- Sc2Ir3Si4 (Cmce): DFT (PBEsol) mean specific surface energy of the Wulff polyhedron 1.845 J m⁻², fractional area of the dominant set of symmetry-equivalent faces on the Wulff polyhedron 25 %, flatness of the Wulff construction 1.09, elongation of the Wulff shape 1.01, sphericity of the equilibrium crystal shape 0.96, nanoparticle formation energy (size 5 nm) -0.777 eV per atom
- ReNb5 (Cmmm): DFT (r2SCAN) mean specific surface energy of the Wulff polyhedron 2.59 J m⁻², fractional area of the dominant set of symmetry-equivalent faces on the Wulff polyhedron 39.4 %, flatness of the Wulff construction 1.02, elongation of the Wulff shape 1.01, sphericity of the equilibrium crystal shape 0.96, nanoparticle formation energy (size 5 nm) 0.191 eV per atom
- Y3LaO6 (Ia-3): DFT (PBEsol) mean specific surface energy of the Wulff polyhedron 0.88 J m⁻², fractional area of the dominant set of symmetry-equivalent faces on the Wulff polyhedron 100 %, flatness of the Wulff construction 1, elongation of the Wulff shape 1, sphericity of the equilibrium crystal shape 0.85, nanoparticle formation energy (size 5 nm) -3.465 eV per atom
- SrPd (Cmcm): DFT (PBEsol) mean specific surface energy of the Wulff polyhedron 0.62 J m⁻², fractional area of the dominant set of symmetry-equivalent faces on the Wulff polyhedron 49 %, flatness of the Wulff construction 1.49, elongation of the Wulff shape 1.02, sphericity of the equilibrium crystal shape 0.87, nanoparticle formation energy (size 5 nm) -0.406 eV per atom
- rock salt LaO: DFT (r2SCAN) mean specific surface energy of the Wulff polyhedron 0.916 J m⁻², fractional area of the dominant set of symmetry-equivalent faces on the Wulff polyhedron 63 %, flatness of the Wulff construction 1, elongation of the Wulff shape 1, sphericity of the equilibrium crystal shape 0.90, nanoparticle formation energy (size 5 nm) -2.926 eV per atom
- α-NaVO3 (C2/c), face: (1 0 1): DFT (r2SCAN) mean specific surface energy of the Wulff polyhedron 0.42 J m⁻², fractional area of the dominant set of symmetry-equivalent faces on the Wulff polyhedron 53 %, flatness of the Wulff construction 1.01, elongation of the Wulff shape 1.57, sphericity of the equilibrium crystal shape 0.87, nanoparticle formation energy (size 5 nm) -2.452 eV per atom
- Ta3In (Pm-3n): r2SCAN+rVV10 mean specific surface energy of the Wulff polyhedron 2.33 J m⁻², flatness of the Wulff construction 1, elongation of the Wulff shape 1, sphericity of the equilibrium crystal shape 0.97, nanoparticle formation energy (size 5 nm) 0.395 eV per atom
- Ru6MnSi5 (P-3m1): DFT (r2SCAN) mean specific surface energy of the Wulff polyhedron 2.02 J m⁻², flatness of the Wulff construction 1, elongation of the Wulff shape 1.01, sphericity of the equilibrium crystal shape 0.91, nanoparticle formation energy (size 5 nm) -0.431 eV per atom
- AlTa3 (Pm-3n): DFT (r2SCAN) mean specific surface energy of the Wulff polyhedron 2.29 J m⁻², flatness of the Wulff construction 1, elongation of the Wulff shape 1, sphericity of the equilibrium crystal shape 0.97, nanoparticle formation energy (size 5 nm) 0.154 eV per atom
- AuLaCaSi3 (P6/mmm): DFT (r2SCAN) mean specific surface energy of the Wulff polyhedron 1.00 J m⁻², flatness of the Wulff construction 1.07, elongation of the Wulff shape 1, sphericity of the equilibrium crystal shape 0.92, nanoparticle formation energy (size 5 nm) -0.601 eV per atom
- stannite-type SnHgCu2Te4: DFT (PBEsol) mean specific surface energy of the Wulff polyhedron 0.361 J m⁻², fractional area of the dominant set of symmetry-equivalent faces on the Wulff polyhedron 34 %, flatness of the Wulff construction 1.09, elongation of the Wulff shape 1, sphericity of the equilibrium crystal shape 0.96, nanoparticle formation energy (size 5 nm) -0.026 eV per atom
- Y4ZnTe3 (Cmcm): r2SCAN+rVV10 mean specific surface energy of the Wulff polyhedron 0.58 J m⁻², fractional area of the dominant set of symmetry-equivalent faces on the Wulff polyhedron 51 %, flatness of the Wulff construction 1.99, elongation of the Wulff shape 1.01, nanoparticle formation energy (size 5 nm) -1.114 eV per atom
- NiSr4 (Cmcm): r2SCAN+rVV10 mean specific surface energy of the Wulff polyhedron 0.49 J m⁻², fractional area of the dominant set of symmetry-equivalent faces on the Wulff polyhedron 25 %, flatness of the Wulff construction 1.197, elongation of the Wulff shape 1.02, sphericity of the equilibrium crystal shape 0.92, nanoparticle formation energy (size 5 nm) 0.199 eV per atom
- ScCu3O6 (C2/m): DFT (r2SCAN) mean specific surface energy of the Wulff polyhedron 0.568 J m⁻², fractional area of the dominant set of symmetry-equivalent faces on the Wulff polyhedron 56 %, flatness of the Wulff construction 2.58, elongation of the Wulff shape 1.12, sphericity of the equilibrium crystal shape 0.73, nanoparticle formation energy (size 5 nm) -1.236 eV per atom
- UBaO4 (Pbcm): DFT (r2SCAN) mean specific surface energy of the Wulff polyhedron 0.81 J m⁻², fractional area of the dominant set of symmetry-equivalent faces on the Wulff polyhedron 40 %, flatness of the Wulff construction 1.05, elongation of the Wulff shape 1.14, sphericity of the equilibrium crystal shape 0.91, nanoparticle formation energy (size 5 nm) -3.336 eV per atom
- Bi3TlCs4 (Pmm2): DFT (r2SCAN) mean specific surface energy of the Wulff polyhedron 0.15 J m⁻², fractional area of the dominant set of symmetry-equivalent faces on the Wulff polyhedron 50 %, flatness of the Wulff construction 2.235, elongation of the Wulff shape 1.06, nanoparticle formation energy (size 5 nm) -0.388 eV per atom
- α-AlF3 (R-3c): DFT (r2SCAN) mean specific surface energy of the Wulff polyhedron 1.11 J m⁻², fractional area of the dominant set of symmetry-equivalent faces on the Wulff polyhedron 28 %, flatness of the Wulff construction 1, elongation of the Wulff shape 1.02, sphericity of the equilibrium crystal shape 0.961, nanoparticle formation energy (size 5 nm) -3.777 eV per atom
- Pb3In3Tb2 (Pmmm): r2SCAN+rVV10 mean specific surface energy of the Wulff polyhedron 0.74 J m⁻², flatness of the Wulff construction 1.02, elongation of the Wulff shape 1, nanoparticle formation energy (size 5 nm) -0.321 eV per atom
- Ti9Mg3O20 (Cm): DFT (PBEsol) mean specific surface energy of the Wulff polyhedron 0.87 J m⁻², fractional area of the dominant set of symmetry-equivalent faces on the Wulff polyhedron 46 %, flatness of the Wulff construction 1.03, elongation of the Wulff shape 1.1, sphericity of the equilibrium crystal shape 0.87, nanoparticle formation energy (size 5 nm) -2.985 eV per atom
- La2CuO4 (Cmce): r2SCAN+rVV10 mean specific surface energy of the Wulff polyhedron 1.31 J m⁻², fractional area of the dominant set of symmetry-equivalent faces on the Wulff polyhedron 21 %, flatness of the Wulff construction 1.057, elongation of the Wulff shape 1.09, nanoparticle formation energy (size 5 nm) -2.775 eV per atom
- Zn2Pr2I (P6_3/mmc): r2SCAN+rVV10 mean specific surface energy of the Wulff polyhedron 0.81 J m⁻², fractional area of the dominant set of symmetry-equivalent faces on the Wulff polyhedron 34 %, flatness of the Wulff construction 1.84, elongation of the Wulff shape 1, sphericity of the equilibrium crystal shape 0.90, nanoparticle formation energy (size 5 nm) -0.566 eV per atom
- Sn6PtBa2 (P-3m1): DFT (r2SCAN) mean specific surface energy of the Wulff polyhedron 0.43 J m⁻², fractional area of the dominant set of symmetry-equivalent faces on the Wulff polyhedron 45 %, flatness of the Wulff construction 1, elongation of the Wulff shape 1.61, sphericity of the equilibrium crystal shape 0.93, nanoparticle formation energy (size 5 nm) -0.476 eV per atom
- Co4Mn3Si (R-3m): DFT (r2SCAN) mean specific surface energy of the Wulff polyhedron 2.448 J m⁻², flatness of the Wulff construction 1, elongation of the Wulff shape 1.01, sphericity of the equilibrium crystal shape 0.96, nanoparticle formation energy (size 5 nm) -0.089 eV per atom
- D022-TiGa3 (I4/mmm): DFT (PBEsol) mean specific surface energy of the Wulff polyhedron 1.52 J m⁻², fractional area of the dominant set of symmetry-equivalent faces on the Wulff polyhedron 42 %, flatness of the Wulff construction 1, elongation of the Wulff shape 1.08, sphericity of the equilibrium crystal shape 0.96, nanoparticle formation energy (size 5 nm) -0.251 eV per atom
- MoMgSc (P4/nmm): DFT (LDA) mean specific surface energy of the Wulff polyhedron 1.23 J m⁻², fractional area of the dominant set of symmetry-equivalent faces on the Wulff polyhedron 46 %, flatness of the Wulff construction 1.94, elongation of the Wulff shape 1, sphericity of the equilibrium crystal shape 0.85, nanoparticle formation energy (size 5 nm) 0.151 eV per atom
- Hg4MnIn2Te8 (I-4m2), face: (0 0 1): r2SCAN+rVV10 mean specific surface energy of the Wulff polyhedron 0.32 J m⁻², fractional area of the dominant set of symmetry-equivalent faces on the Wulff polyhedron 67 %, flatness of the Wulff construction 1.01, elongation of the Wulff shape 1, sphericity of the equilibrium crystal shape 0.90, nanoparticle formation energy (size 5 nm) -0.224 eV per atom
- Sc4AsTe3 (Cmmm): DFT (PBEsol) mean specific surface energy of the Wulff polyhedron 0.484 J m⁻², fractional area of the dominant set of symmetry-equivalent faces on the Wulff polyhedron 69 %, flatness of the Wulff construction 1.02, elongation of the Wulff shape 1.09, sphericity of the equilibrium crystal shape 0.81, nanoparticle formation energy (size 5 nm) -1.167 eV per atom
- Mg2Sc2N (P-3m1): DFT (r2SCAN) mean specific surface energy of the Wulff polyhedron 0.97 J m⁻², fractional area of the dominant set of symmetry-equivalent faces on the Wulff polyhedron 35 %, flatness of the Wulff construction 1.259, elongation of the Wulff shape 1, nanoparticle formation energy (size 5 nm) -0.711 eV per atom
- W: DFT (r2SCAN) mean specific surface energy of the Wulff polyhedron 3.686 J m⁻², flatness of the Wulff construction 1, elongation of the Wulff shape 1, sphericity of the equilibrium crystal shape 0.97, nanoparticle formation energy (size 5 nm) 0.451 eV per atom [measured: mean surface energy 2.9 J/m² (crystal-vapour)]
- HfNb2Mo (F-43m): DFT (r2SCAN) mean specific surface energy of the Wulff polyhedron 2.23 J m⁻², fractional area of the dominant set of symmetry-equivalent faces on the Wulff polyhedron 42 %, flatness of the Wulff construction 1, elongation of the Wulff shape 1, sphericity of the equilibrium crystal shape 0.97, nanoparticle formation energy (size 5 nm) 0.353 eV per atom
- TaZrSi (I4/mmm): DFT (r2SCAN) mean specific surface energy of the Wulff polyhedron 2.202 J m⁻², flatness of the Wulff construction 1.14, elongation of the Wulff shape 1, sphericity of the equilibrium crystal shape 0.93, nanoparticle formation energy (size 5 nm) -0.443 eV per atom
- Sc5N4 (C2/m): DFT (r2SCAN) mean specific surface energy of the Wulff polyhedron 1.37 J m⁻², fractional area of the dominant set of symmetry-equivalent faces on the Wulff polyhedron 67 %, flatness of the Wulff construction 1.008, elongation of the Wulff shape 1.03, sphericity of the equilibrium crystal shape 0.81, nanoparticle formation energy (size 5 nm) -1.792 eV per atom